DFT results

According to hybrid DFT (HSE06), interstitial H near the interface of amorphous Al2O3 on β-Ga2O3(-201) (4.0 Å into the β-Ga2O3 from interface 2, bonded to 1 O at charge +1, bonded to 2 Ga at charge -1) (remark: one site in one model; one charge is only metastable; this method missed its lab check) has a transition level above valence band of β-Ga2O3 (+1/-1) of 4.36 eV, a transition level below conduction band of β-Ga2O3 (+1/-1) of -0.17 eV, a transition level above valence band of amorphous Al2O3 (+1/-1) of 3.66 eV and a transition level below conduction band of amorphous Al2O3 (+1/-1) of 1.78 eV.